{"formula": "BeZn₂Te₃", "case": "(100) film, ~8 Å thick ({110} of the parent cubic lattice), outermost Te replaced by S", "xc": "PBEsol", "mean distance to the closest neighbouring atom [Å]": 2.264, "z_max − z_min of the atomic positions [Å]": 5.757, "first-neighbor distance from a substitutional site to the film's host atoms [Å]": 2.039}
{"formula": "(101)-oriented BaMn₂Bi₂ surface", "sg": "No. 139", "case": "4.3 Å thin film", "xc": "PBEsol", "remark": "not the ground state", "mean distance to the closest neighbouring atom [Å]": 2.851, "slab thickness d between the centres of the outermost atoms [Å]": 3.210, "minimum nearest-neighbour distance [Å]": 2.679}